Crystal, System, Theory, Remark, Result
free-standing (-111) slab of monoclinic (P21/c) HfO2 with 6 cation layers, "with 2 H2O taken up on each face, doped with 1 Si for Hf per 44 Å² cell, dopants in the second cation layer", r2SCAN+rVV10, not checked against measurements; sensitive to the arrangement of H, change on doping in the vacuum-level step (face near the dopants minus far face) -0.69 eV
free-standing (001) slab of monoclinic (P21/c) Hf0.5Zr0.5O2 with 6 cation layers, "Hf and Zr planes in alternation, 2×1 cell, bare slab, 2 In substituted for Hf and 1 O vacancy per 53 Å² cell, dopants at mid-thickness", r2SCAN on r2SCAN+rVV10 geometries, not checked against measurements; its sign can depend on which middle layer the dopants took, change on doping in the vacuum-level step (face with the higher vacuum level before doping minus face with the lower vacuum level before doping) -0.32 eV
unsupported (111) nanosheet comprising 6 cationic layers of orthorhombic Pca21-Hf0.5Zr0.5O2, "P ∥ c, Hf/Zr layer-ordered, 1×2 supercell, passivated by 2 OH⁻ on the +P face and 2 H⁺ on the −P face, 2 La_Hf + 1 V_O per 91 Å², dopants in the top cation layer of the −P face", LDA on r2SCAN+rVV10 geometries, not checked against measurements; includes a lasting rearrangement of the host; sensitive to the arrangement of H, change on doping in the vacuum-level step (polarization's positive face minus polarization's negative face) 0.54 eV